First-principles data

the (1 0 0) Zr₄CP₄ surface [I4/mmm, #139] (6.9 Å film) was studied in PBEsol, where its surface formation energy equals 0.94 J m⁻².
the (1 1 0) B2 HfCo surface (11.2 Å film) was studied in PBE, where its surface formation energy equals 1.72 J m⁻².
the (112̄0) GaAlN₂ surface [P3m1, #156] (4.7 Å film) was studied in PET-MAD-S 1.6 (machine-learned potential), where its surface formation energy equals 2.25 J m⁻².
Within PBEsol, the (10-10) surface of VMoC2 [R-3m] (5.2 Å film) is found to have a surface formation energy of 3.02 J m⁻².
the (1 0 1) MgTaNbO₆ surface [P4̄2₁m, #113] (8.4 Å film) was studied in r2SCAN, where its surface formation energy equals 1.34 J m⁻².
the (0 1 0) WMoGeSi₃ surface [Amm2, #38] (4.6 Å film) was studied in SevenNet-0 (machine-learned potential), where its surface formation energy equals 1.08 J m⁻².
Within revPBE+D3(BJ), the (0 1 0) gamma-aluminum trihydride surface (3.7 Å film) is found to have a surface formation energy of 0.71 J m⁻².
the (1 1 0) AgCoAl surface [I4mm, #107] (12.2 Å film) was studied in r2SCAN, where its surface formation energy equals 1.68 J m⁻².
Within BLYP, the (1 1 0) Fe₂CoNi surface [P4/mmm, #123] (8.1 Å film) (remark: doubtful: it includes the strain energy of another functional's geometry) is found to have a surface formation energy of 1.38 J m⁻².
Within PBE, the (112̄0) Zn₃SeTe₂ surface [P3m1, #156] (8.5 Å film) is found to have a surface formation energy of 0.22 J m⁻².
the (0 0 1) Ni₃Sn₄ surface [C2/m, #12] (9.9 Å film) was studied in LDA, where its surface formation energy equals 1.16 J m⁻².
the (1 0 0) ZrPtGe₂ surface [Pmn2₁, #31] (8.2 Å film) was studied in PBE, where its surface formation energy equals 1.15 J m⁻².
The (0001) surface of SnO2 [P3221] (6.3 Å film) was studied in PBE+D3, where its surface formation energy equals 1.12 J m⁻².
The (010) surface of CoNiCu [Imm2] (8.8 Å film) was studied in MACE-MPA-0 (machine-learned potential), where its surface formation energy equals 2.07 J m⁻².
Within MACE-MPA-0 (machine-learned potential), the (010) surface of In2Ga2P3Bi [Cm] (8.2 Å film) is found to have a surface formation energy of 0.40 J m⁻².
the (112̄0) wurtzite gallium(III) antimonide surface [P6₃mc, #186] (6.5 Å film) was studied in PBE (remark: doubtful: it includes the strain energy of another functional's geometry), where its surface formation energy equals 0.42 J m⁻².
The (0001) facet of akimotoite (magnesium metasilicate) [R3̄, #148] (4.6 Å film) was studied in PBE+D3(BJ) (remark: doubtful: it includes the strain energy of another functional's geometry), where its surface formation energy equals 1.51 J m⁻².
The (100) surface of TaNbN2 [Imm2] (7.4 Å film) was studied in WC (remark: doubtful: it includes the strain energy of another functional's geometry), where its surface formation energy equals 3.42 J m⁻².
Within PW91, the (1 0 0) Co₂GeSi surface [P2₁, #4] (18.1 Å film) (remark: doubtful: it includes the strain energy of another functional's geometry) is found to have a surface formation energy of 1.47 J m⁻².
the (1 0 0) C54 titanium disilicide surface [Fddd, #70] (6.0 Å film) was studied in PBEsol, where its surface formation energy equals 2.40 J m⁻².
The (110) surface of Si2N2O [Cmc21] (18.8 Å film) was studied in PBE (remark: doubtful: it includes the strain energy of another functional's geometry), where its surface formation energy equals 1.80 J m⁻².
Within PBEsol, the (010) surface of Cd3ZnSSe3 [Cm] (6.2 Å film) is found to have a surface formation energy of 0.33 J m⁻².
the (112̄0) InGaNAs surface [P3m1, #156] (3.7 Å film) was studied in PBE, where its surface formation energy equals -0.13 J m⁻².
Within LDA, the (1 1 0) facet of galena (lead monosulfide) [Fm3̄m, #225] (6.4 Å film) is found to have a surface formation energy of 0.74 J m⁻².
The (110) surface of HfZrCN [P4/mmm] (9.2 Å film) was studied in RPBE (remark: doubtful: it includes the strain energy of another functional's geometry), where its surface formation energy equals 1.24 J m⁻².
Within MACE-MPA-0 (machine-learned potential), the (001) surface of Ta2VC3 [Immm] (9.3 Å film) is found to have a surface formation energy of 2.73 J m⁻².
The (001) surface of alpha-cristobalite SiO2 [P41212] (8.9 Å film) was studied in LDA (remark: doubtful: it includes the strain energy of another functional's geometry), where its surface formation energy equals 2.17 J m⁻². Experiment gives SiO2 (amorphous) a mean surface energy of 0.259 J/m² (296 K, surface in air, HF solution calorimetry).
The (11-20) surface of CdBe4S3Se2 [R3m] (7.2 Å film) was studied in PBEsol, where its surface formation energy equals 0.41 J m⁻².
the (1 1 0) strontium boride surface [Pm3̄m, #221] (14.8 Å film) was studied in PBE+D3(BJ) (remark: doubtful: it includes the strain energy of another functional's geometry), where its surface formation energy equals 3.22 J m⁻².
Within optB88-vdW, the (112̄0) TaNbFe₄Al₂ surface [R3̄m, #166] (8.4 Å film) (remark: doubtful: it includes the strain energy of another functional's geometry) is found to have a surface formation energy of 2.95 J m⁻².
Within PBE, the (0 1 0) TaNbAsP surface [Imm2, #44] (3.4 Å film) is found to have a surface formation energy of 1.76 J m⁻².
Within PET-OMat-S (machine-learned potential), the (1 1 0) Co₂Cu surface [I4/mmm, #139] (5.4 Å film) is found to have a surface formation energy of 2.20 J m⁻².